Computed values

Formula	Symmetry	Case	Method	Calculated band-gap energy [eV]
NaGeSb	P63mc, #186	(10-10) surface plane, 7.0 Å film	HSE06	0.7
SrRhAuGa2	P4/nmm	-	PBEsol	0.0
Ag2TeO3	P21/c, #14	-	HSE12s	3.4
RbNaMgO2	-	slab cut parallel to the (001) plane, about 9 Å thick (on the ordered crystal's own axes)	MVS	2.5
NiAs-type NbS	-	(10-10) surface plane, 8.5 Å film	HSE12s	0.0
Ti4N5	I4/m, #87	(100) surface plane, 6.6 Å film	PBEsol	0.0
Ga2PSb	-	(010) film, about 7 Å thick ({11-20} on the underlying hexagonal axes), with Al for the outermost Ga	r2SCAN	0.0
Ti3Rh6Sn2Ge	Immm	-	PBEsol	0.0